| formula | space group | case | theory | remark | isotropic hf interaction constant a of ⁶⁹Ga [MHz] | b(⁶⁹Ga) (axial hf term, A∥ = a + 2b) [MHz] |
|---|---|---|---|---|---|---|
| β-Ga2O3 | C2/m, #12 | Ag_Ga center, charge +1, spin 1/2, on the Ga site with 6 O at a mean 2.00 Å, about C1 symmetry, nucleus: Ga with 4 O at 1.83 to 1.85 Å, 1.85 Å from the atom with the most spin | hybrid DFT (HSE06) | the isotropic part lacks core polarization | -36.7 | 2.60 |
| zinc-blende GaP | F-43m, #216 | v_P-H_i, charge -1, spin 1/2, about Cs symmetry, nucleus: Ga with 4 P at 2.35 to 2.37 Å, 3.97 Å from the atom with the most spin | DD-PBE0 on HSE06 geometries | the isotropic part lacks core polarization | 143 | 6.83 |
| wurtzite GaN | P63mc, #186 | Li_Ga-Mn_Ga, charge 0, spin 1, about Cs symmetry, nucleus: Ga with 4 N at 1.93 to 2.01 Å, 3.2 Å from the atom with the most spin, mean of 2 alike | r²SCAN on HSE06 geometries | the isotropic part lacks core polarization; in a test radical the isotropic part was over 25% off the all-electron value | 28.6 | 2.22 |
| cubic GaAs | - | Au_Ga center, charge 0, spin 1, about C3v symmetry, nucleus: Ga with 4 As at 2.43 to 2.46 Å, 3.97 Å from the atom with the most spin, mean of 3 alike | hybrid DFT (HSE06) | the ground state is unsure; sensitive to the k-mesh; rough, as it's sensitive to the k-mesh; the isotropic part lacks core polarization | 11.2 | 2.38 |